First-principles data

Within r²SCAN+rVV10, PbCl2-type barium bromide chloride (Pnma) is found to have a valence-band separation E_v1 − E_v2 of 0.00 eV.
Within r²SCAN, Al2Se3 (Cc) is found to have a mean atoms-in-molecules (AIM) basin volume for Al of 6.4 Å³ and a mean atoms-in-molecules (AIM) basin volume for Se of 38.0 Å³.
CrWY2C3 (Cm) was studied in r²SCAN + SOC, where its MAE density equals 0.50 MJ/m³, its magnetocrystalline anisotropy energy equals 0.31 meV per magnetic atom and its spin-only magnetisation equals 0.11 T.
Bi2PtBa2 (C2/m) was studied in r²SCAN+rVV10, where its number of 6p electrons per bismuth atom in filled states equals 4.2 and its occupied Bi 6p band centre relative to E_F equals -2.08 eV.
Ir4MgSr2Ge3 (P-4m2) was studied in r²SCAN, where its d_NN(Ir–Ge) equals 2.49 Å, its d_NN(Mg–Ir) equals 2.58 Å and its d_NN(Sr–Ir) equals 3.23 Å.
HfPtCu4 (F-43m) was studied in r²SCAN, where its calculated band gap with SOC equals 0.00 eV.
Within r²SCAN+U+rVV10 shifted to the HSE06 gap, MnH2Br6 (C2/c) is found to have a static refractive index n(0) of 2.55, an electronic part of the relative permittivity (ε_el) of 6.53, an index of refraction at 589 nm of 1.93, a birefringence in the long-wavelength limit of 0.429, an optical birefringence at 589 nm of 0.390 and a threshold energy for direct absorption of 1 per micrometer of 0.90 eV.
Co5Ta4As5 (I-4) was studied in r²SCAN, where its r2SCAN gap without SOC equals 1.36 eV.